Computed values

## PtAl3 (space group R-3m)
HSE06 hybrid DFT results
theoretical band gap E<sub>g</sub>: 0.0 eV

## ordered AlP<sub>0.5</sub>As<sub>0.5</sub> (space group R3m, #160), +2.25% biaxial strain in (0001), no Poisson relaxation
RS-DDH results
theoretical band gap E<sub>g</sub>: 2.1 eV

## La<sub>2</sub>AlCd (space group P4/mmm, #123)
r2SCAN meta-GGA results
D<sub>calc</sub>: 5.967 g/cm3
average nearest-neighbor distance ⟨d<sub>NN</sub>⟩: 3.325 angstrom
a: 3.813 angstrom
length of lattice vector c: 7.983 angstrom
avg. NN distance at the Al site (8 neighbors): 3.294 angstrom

## YNiGe<sub>2</sub> (space group Amm2, #38)
DFT (PBEsol) results
remark: without LO-TO splitting
highest phonon wavenumber at q = 0 (without LO–TO splitting): 350 cm-1

## BaMgBiF (space group P4/nmm, #129)
DFT (PBEsol) results
wavenumber of the lowest-lying optical phonon at the Brillouin zone centre (negative if imaginary): 58.55 cm-1

## SrZn<sub>3</sub>Ag<sub>2</sub> (space group P6/mmm, #191)
MS2 results
remark: doubtful: it includes the strain energy of another functional's geometry
ΔE<sub>f</sub>: -0.2 eV atom⁻¹

## ordered In<sub>0.5</sub>Al<sub>0.5</sub>P<sub>0.25</sub>As<sub>0.75</sub> (space group R3m, #160), shear strain of +1.12% between the [1-100] and [11-20] directions
PET-OMat-S+D3(BJ) (machine-learned potential) results
ΔE vs. the undeformed cell: 0.288 meV per atom
shear stress component: 0.361 GPa

## Sr2YScNi4Zn2 (space group C222), on the lattice of Sr2YScPt4Zn2
r2SCAN meta-GGA results
wavenumber of the lowest-lying optical phonon at the Brillouin zone centre (negative if imaginary): 28.34 cm-1

## WPt5 (space group P-62m), at 6 GPa
r2SCAN meta-GGA results
wavenumber of the lowest-lying optical phonon at the Brillouin zone centre (negative if imaginary): 78.44 cm-1

## scandium monoxide (space group P6<sub>3</sub>/mmc, #194)
DFT (PBEsol) results
density of states N(E) averaged over approximately E<sub>F</sub> ± 0.2 eV: 0.314 states/eV per atom
ħω_p (directional average): 4.513 eV
ħω_p,ab: 2.973 eV
ħω_p,c: 6.589 eV
directionally averaged resistivity–mean free path product: 13.29 10⁻¹⁶ Ω m²
ρλ perpendicular to the c-axis: 31.65 10⁻¹⁶ Ω m²

## LiNi<sub>2</sub>Au<sub>9</sub> (space group P-3m1, #164)
HSE06 hybrid DFT results
atomic volume: 16 Å³/atom

## Mo<sub>6</sub>RuAlC<sub>4</sub> (space group P-6m2, #187)
PET-MAD-S 1.6 (machine-learned potential) results
ΔE<sub>f</sub>: 0.0 eV atom⁻¹

## SnHgS2 (space group C2)
DFT (PBEsol) results
ΔE<sub>f</sub>: -0.3 eV atom⁻¹

## CaIrRh (space group Imma)
DFT (PBEsol) results
bulk modulus B<sub>0</sub>: 163 GPa

## LaCu<sub>2</sub>AsP (space group I4mm, #107)
DFT (PBEsol) results
ΔE<sub>f</sub>: -0.7 eV atom⁻¹

## Hg<sub>5</sub>Zn<sub>2</sub>Se<sub>7</sub> (space group I-4m2, #119)
r2SCANh results
theoretical direct gap E<sub>g</sub>,dir: 0.317 eV

## Ba<sub>4</sub>Ge<sub>3</sub>O<sub>10</sub> (space group I4/mmm, #139), [110] axis strained uniaxially by +1.5%
LC-ωPBE results
theoretical band gap E<sub>g</sub>: 7.5 eV

## IrPdCuGa (space group F-43m, #216)
PET-MAD-S 1.6 (machine-learned potential) results
G<sub>Hill</sub>: 65.10 GPa
isotropic Young's modulus in the Voigt–Reuss–Hill (VRH) scheme: 176.8 GPa
elastic constant C<sub>11</sub>: 250.9 GPa
elastic constant C<sub>12</sub>: 185.7 GPa
elastic constant C<sub>44</sub>: 103.1 GPa
Poisson's ratio (Hill): 0.358

## GaAl2BP4 (space group R3m), -2.4% biaxial strain in the (0001) plane
r2SCAN meta-GGA results
theoretical band gap E<sub>g</sub>: 1.1 eV

## Y<sub>3</sub>Ir<sub>2</sub>Zn (space group P4/mmm, #123)
r2SCAN meta-GGA results
remark: doubtful: the k-mesh, or the interpolation on it, may be too coarse
ħω_p (directional average): 4.986 eV
ħω_p,ab: 5.500 eV
ħω_p,c: 3.755 eV

## MgPtSn (space group F-43m)
WC results
ΔE<sub>f</sub>: -0.6 eV atom⁻¹

## InAl<sub>2</sub>As<sub>2</sub>P (space group Pm, #6)
rSCAN results
remark: doubtful
conduction-band effective mass: 0.33 m_e

## Li2GeMoN4 (space group I-4), -1% biaxial strain in the (001) plane
r2SCAN meta-GGA results
ΔE vs. the undeformed cell: 0.799 meV per atom
mean in-plane stress (negative in compression): -1.097 GPa

## RuAgGaAl (space group F-43m)
MACE-MPA-0 (machine-learned potential) results
G<sub>Hill</sub>: 41.42 GPa
isotropic Young's modulus in the Voigt–Reuss–Hill (VRH) scheme: 113.0 GPa
elastic constant C<sub>11</sub>: 171.1 GPa
elastic constant C<sub>12</sub>: 122.8 GPa
elastic constant C<sub>44</sub>: 59.44 GPa
Poisson's ratio (Hill): 0.364